Computed values

Compound	Theory	Magnitude of the imaginary frequency at the transition state [cm-1]	Interatomic distance between oxygen and hydrogen in the transition state, for the bond that breaks [angstrom]	Interatomic distance between hafnium and chlorine in the transition state, for the bond that breaks [angstrom]	Cl-H distance of the forming bond at the TS [angstrom]	Hf-O distance of the forming bond at the TS [angstrom]
gas-phase reaction HfCp2Cl2 + H2O → HfCp2Cl(OH) + HCl	PBE0-D3(BJ)	90	1.064	3.454	1.734	2.162